Calculated properties

GeSiO4 (Pmn21) / PET-MAD-S 1.6 (machine-learned potential) / volume 9 Å³/atom